Calculated properties

At the r²SCAN level, the (110) surface of Cs3Cu2AlSn2S8 [P422] shows a surface energy of 0.16 J/m2.

According to GGA-PBEsol, a (001)-oriented B5GeSi surface [No. 5] has a surface energy of 2.42 J/m2.

At the r²SCAN level, a (210)-oriented Ag2Ba2O5 surface [No. 84] shows a surface energy of 0.64 J/m2.

According to GGA-PBEsol, a (001)-oriented C38Mo41 surface [No. 44] has a surface energy of 1.45 J/m2.

At the r²SCAN level, the (11-23) surface of Zr2Fe3Ni [P63/mmc] shows a surface energy of 2.36 J/m2.

According to r²SCAN, a (101)-oriented B2Ru2Sc surface [No. 70] has a surface energy of 2.11 J/m2.

According to r²SCAN, a (001)-oriented AuBr28C15Hf30SbTe surface [No. 8] has a surface energy of 0.07 J/m2.

According to r²SCAN, a (10-13)-oriented B4GeHf3 surface [No. 187] has a surface energy of 2.53 J/m2.

At the r2SCAN+rVV10 level, a (114)-oriented AcAs2Cu surface [No. 139] shows a surface energy of 0.98 J/m2.

According to r²SCAN, a (01-18)-oriented Ba3O4Sr surface [No. 166] has a surface energy of 0.41 J/m2.

According to r²SCAN, the (100) surface of Ba3SnGe3Se [Pnma] (remark: perhaps lowered by a distortion) has a surface energy of 0.51 J/m2.

According to r2SCAN+rVV10, a (110)-oriented alpha-Bi4Rh surface (remark: perhaps lowered by a distortion) has a surface energy of 0.64 J/m2.

According to GGA-PBEsol, the (301) surface of PdPt3Hg4 [P4/mmm] has a surface energy of 1.05 J/m2.

According to r2SCAN+rVV10, a (01-1)-oriented Al4Ca4PrTb3Te16 surface [No. 1] has a surface energy of 0.55 J/m2.

At the r2SCAN+rVV10 level, a (100)-oriented CuGa8Li7S16 surface [No. 81] shows a surface energy of 0.68 J/m2.

According to r²SCAN, the (001) surface of CsLuF4 [Pmma] has a surface energy of 0.23 J/m2.